- InYI6, neutral Y-site vacancy in a sheet, 32-atom cell: WC CBM depth below vacuum 5.47 eV
- (100) CrBa2O3F surface (No. 129), 9.8 Å film: DFT-r2SCAN CBM depth below vacuum 1.10 eV
- (010) Zn3CdS3Te surface (No. 8), 7.9 Å film: DFT-HSE06 CBM depth below vacuum 3.33 eV
- (100) HfPTe surface (No. 71), 10.8 Å film: DFT-HSE06 CBM depth below vacuum 4.38 eV
- (100) MnInF3 surface (No. 40), 4.1 Å film: r2SCAN+rVV10 (remark: not the ground state) CBM depth below vacuum 2.70 eV
- (100) BiLaO3 surface (No. 62), 9.7 Å film: DFT-HSE06 CBM depth below vacuum 2.63 eV
- Cs2GeF2Cl4 (I4/mmm), (100) surface, 7.0 Å film: DFT (LDA) CBM depth below vacuum 3.49 eV
- (010) ordered In0.6Al0.4P surface (No. 8), 6.1 Å film: DFT-HSE06 CBM depth below vacuum 4.57 eV
- (100) BiBa2KO5 surface (No. 71), 8.6 Å film: DFT-HSE06 CBM depth below vacuum 2.03 eV
- In2Sb4Se4Te5, sheet: r2SCAN+SOC (remark: doubtful) CBM depth below vacuum 4.75 eV
- zhangpeishanite (BaFCl), (100) face, 8.7 Å film: DFT-PBEsol CBM depth below vacuum 1.15 eV
- (010) CdMgSSe surface (No. 26), 14.4 Å film: mTASK CBM depth below vacuum 2.87 eV